{"formula": "sapphire (Al₂O₃)", "case": "C dopant on an O site (C_{O}), neutral charge state, spin moment 2 μB, defect density 1×10²⁰ cm⁻³, orientationally averaged", "xc": "r²SCAN + T-matrix and Boltzmann transport", "remark": "this method missed its lab check; leaves out scattering by the defect's spin or reorientation", "reduction of the lattice thermal conductivity at 300 K [%]": 6.3, "added thermal resistivity at 300 K [m K/kW]": 1.7}
{"formula": "amorphous Ga-Zn-O with Ga:Zn = 1:1", "case": "O atom (bonded to 1 Ga and 3 Zn; 3.13 Å from the defect) at an O vacancy holding one H (charge -1; as H on metal; the missing O was bonded to 2 Ga and 1 Zn; nearest metals Ga at 1.2 Å, Ga at 1.8 Å, Zn at 2.1 Å, Ga at 3.4 Å and Ga at 3.7 Å)", "xc": "r2SCAN", "remark": "not checked against measurements; a learned potential made the glass; metals trap two of the electrons; without the cell's charged background, about 0.2 eV higher per unit of positive charge; with the core hole its sign may differ", "initial-state O 1s binding-energy shift (relative to its element's mean in the defect-free film) [eV]": 0.20, "initial-state O 1s binding-energy shift (relative to the same atom without the defect) [eV]": -0.34}
{"formula": "gaseous dichlorosilane (SiH2Cl2)", "case": "Si atom (bonded to 2 H and 2 Cl), free molecule", "xc": "all-electron r²SCAN ΔSCF on r²SCAN+rVV10 geometries", "core-level Si 2p3/2 binding-energy shift (relative to Si bonded to 4 H in gaseous SiH4) [eV]": 1.62}
{"formula": "aqueous conversion of [WF(OH)4(H2O)]⁻ (octahedral, triplet) to [WOF(OH)2]⁻ (square planar, singlet)", "case": "balanced with H2O(l)", "xc": "ωB97M-V/SMD//B3LYP-D4 with no outer waters", "remark": "not checked against measurements", "standard Gibbs energy change at 25 °C [kJ/mol]": 6.9}
{"formula": "the gas-phase protolysis ZrCl3F + HF → ZrCl2F2 + HCl", "xc": "ωB97X-D3(BJ)", "Zr-Cl distance (reacting bond in the first reactant) [Å]": 2.32, "Zr-Cl Mayer bond order (reacting bond in the first reactant)": 1.09, "Hirshfeld charge on the Zr in the first reactant [e]": 0.74, "H-F distance (reacting bond in the second reactant) [Å]": 0.93, "H-F Mayer bond order (reacting bond in the second reactant)": 0.97}
{"formula": "gaseous TiClBr", "case": "name: bromochlorotitanium", "xc": "G0W0@ωB97X-D3(BJ)//ωB97X-D3(BJ)", "remark": "not checked against measurements", "binding energy of occupied level 1 (counted from the highest, with levels of like energy grouped) [eV]": 8.6, "binding energy of occupied level 2 (counted from the highest, with levels of like energy grouped) [eV]": 9.8, "binding energy of occupied level 3 (counted from the highest, with levels of like energy grouped) [eV]": 11.0, "binding energy of occupied level 4 (counted from the highest, with levels of like energy grouped) [eV]": 11.6, "binding energy of occupied level 5 (counted from the highest, with levels of like energy grouped) [eV]": 12.0, "binding energy of occupied level 6 (counted from the highest, with levels of like energy grouped) [eV]": 13.1}
{"formula": "ordered Hf₀.₅Zr₀.₅O₂", "sg": "Pc, No. 7", "case": "vacancy–Mg defect pair (V_{O}–Mg_{Hf}), O site, 2 Hf + 1 Zr neighbours at a mean 2.11 Å, net moment 0 μB at charge 0 and 1 μB at charge -1", "xc": "r2SCAN", "remark": "such barriers missed their lab check, and real ones can be far lower", "classical capture barrier from the configuration-coordinate curves (electron capture at charge 0) [eV]": 0.00, "Marcus capture barrier (electron capture at charge 0) [eV]": 0.01}
{"formula": "the reaction Si2Cl6* → 2 SiCl3* on Ni/Si-terminated NiSi(010) (axes b < a < c)", "xc": "rev-vdW-DF2", "remark": "not checked against measurements", "reaction energy (each species adsorbed separately) [eV]": -1.65}
{"formula": "H/Ge(111) at a coverage of one H on every top-layer Ge atom", "case": "etch step (*Ge)GeH2F → *GeF + GeH2(g) (GeH2 leaving), 1.25 nm² surface cell", "xc": "HSE06-D3(BJ)//r²SCAN+rVV10", "remark": "its k-points omit Γ, so the gap may be too wide; the saddle covers only part of the step", "computed gap of the thin slab with its surface states (at the transition state) [eV]": 1.78}
{"formula": "PtSi", "sg": "Pnma", "case": "free-standing 1.35 nm diameter [010] nanowire, 34 atoms per repeat, as Pt17Si17, 300 K, current along the wire", "xc": "r2SCAN", "remark": "not checked against measurements", "ballistic conductance (Fermi level shifted by -0.2 eV) [G₀]": 8.48, "ballistic conductance (Fermi level shifted by -0.1 eV) [G₀]": 9.35, "ballistic conductance (Fermi level shifted by +0.1 eV) [G₀]": 7.55, "ballistic conductance (Fermi level shifted by +0.2 eV) [G₀]": 7.29}
{"formula": "polar Pca2₁ phase of HfO₂ with 12.5 cat.% Y and 6.25 cat.% W", "case": "stress-free boundary conditions, one quasirandom Hf₂₆Y₄W₂O₆₄ simulation cell, whole-cell polarization switching that swaps polar and spacer layers", "xc": "HSE06 on r²SCAN+rVV10 geometries", "remark": "not checked against measurements; may be too low, as this method's own top may lie elsewhere; another path to the same state is lower", "switching barrier [meV per formula unit]": 25.9}
{"formula": "amorphous-phase In₂O₃", "case": "In atom (with a share of the trapped electrons; neighbours O at 2.12, 2.19, 2.26, 2.36 and 2.52 Å; nearest metal In at 3.26 Å; 2.86 Å from the defect) at interstitial H (charge -1; as a hydroxyl; nearest metals In at 2.5 Å, In at 2.7 Å, In at 2.9 Å, In at 2.9 Å and In at 3.1 Å)", "xc": "HSE06 on r²SCAN geometries", "remark": "such values missed their lab check, which had only other elements; a learned potential made the glass; the structure isn't a minimum in HSE06; it may ionize in a larger cell; metals trap two of the electrons, and in HSE06 such forms are almost never as stable as charge +1", "quadrupole coupling C_Q of ¹¹⁵In [MHz]": -199, "field-gradient asymmetry η": 0.19}
{"formula": "monoclinic ZrO₂", "sg": "P2₁/c, No. 14", "case": "F–Al defect pair (F_{O}–Al_{Zr}), charge +1, spin 1/2, on the O site with 3 Zr at a mean 2.09 Å, about C1 symmetry, nucleus: O with 3 Zr at 2.13 to 2.24 Å and 1 O at 2.38 Å, with the most spin", "xc": "DD-PBE0 on HSE06 geometries", "remark": "a lower, rearranged state exists", "isotropic ¹⁷O hyperfine coupling a [MHz]": -51.1, "axial ¹⁷O hyperfine coupling b (A∥ = a + 2b) [MHz]": -107, "quadrupole coupling eQVzz/h of ¹⁷O [MHz]": -11.3, "net spin on the atom (in its Voronoi cell) [electrons]": 0.691}
{"formula": "perovskite SrZrO3 with 1 In for Zr and 1 interstitial H in 8 formula units", "case": "lowest arrangement found, stress-free, space group P1, pseudocubic axes a ≤ b ≤ c", "xc": "PBEsol on r²SCAN+rVV10 geometries", "remark": "not checked against measurements", "mean Born effective charge of In along a [e]": 3.73, "mean Born effective charge of In along b [e]": 3.78, "mean Born effective charge of In along c [e]": 3.43, "mean Born effective charge of O along a [e]": -2.72, "mean Born effective charge of O along b [e]": -2.71, "mean Born effective charge of O along c [e]": -2.67}
{"formula": "Cu substituted at Si sites of the B20 CoSi(001)/WC-type TaN(0001) coincidence interface, Ta-terminated on the TaN side", "case": "solute on the most compressed Si site, one per 1.54 nm², 8:21 cell match, 0° rotation, TaN strain -0.5% and -1.5%", "xc": "r2SCAN", "remark": "not checked against measurements; an idealized interface, with no sites tried inside the TaN; r2SCAN probably overstates its magnetism; the host has moments that may be an artifact; the interface was relaxed in a higher electronic state", "segregation energy from a substitutional site in bulk CoSi (negative if bound) [eV]": -0.02}
{"formula": "BCl₃ on the GaN(10-10) surface, terminated by F on the outermost Ga and H on the outermost N, one per atom", "case": "coverage 1.01 per nm², reacted: split into BFCl2 (with F from the surface, unbound) and Cl (on Ga), 1 B-Cl bond opened", "xc": "r²SCAN+rVV10", "remark": "not checked against measurements; other products may be lower", "reactive adsorption energy from the gas (negative if exothermic) [eV]": -1.45}